First-principles data

reaction CH₃C(O)OOH + GeH₂F(SiH₃) → CH₃COOH + GeH₂F(OSiH₃) in aqueous solution, 1 mol dm⁻³ in pure water, undissociated forms, no explicit solvent by ωB97M-V/C-PCM//B3LYP-D4 (remark: checked against only a few measurements) -> Gibbs energy of reaction at 25 °C -445.5 kJ/mol
aqueous exchange reaction with reactants H₃PO₄ + SiF₃(OAl(OH)₂(H₂O)) and products SiF₃(OP(O)(OH)₂) + Al(OH)₃(H₂O), 1 mol dm⁻³ in pure water, undissociated forms, no explicit solvent by ωB97M-V/SMD//B3LYP-D4 (remark: checked against only a few measurements) -> Gibbs energy of reaction at 25 °C 51.6 kJ/mol, electronic energy of reaction 59.3 kJ/mol